crystal, case, method, remark, common logarithm of the zero-point-corrected back-reaction rate in s⁻¹ at 125 °C, common logarithm of the zero-point-corrected back-reaction rate in s⁻¹ at 400 °C
O vacancy near the interface of SiO₂ on Si₀.₅Ge₀.₅(001) strained to Si, "5.7 Å into the amorphous SiO2 from interface 1, total charge 0, reaction: Si-Si + a free H atom → Si• + H-Si, or a bridge of H", HISS + transition-state theory with a kT/h prefactor, one path at one site in one model; not checked against measurements, -11.1, -1.1
Si dangling bond back-bonded to three O atoms near the interface of SiO₂ on Si₀.₇₅Ge₀.₂₅(110) strained to Si, "4.3 Å into the amorphous SiO2 from interface 2, total charge 0, reaction: Si-H + HCl → Si-Cl + H2", r2SCAN + transition-state theory with a kT/h prefactor, one path at one site in one model; not checked against measurements, -19.1, -5.8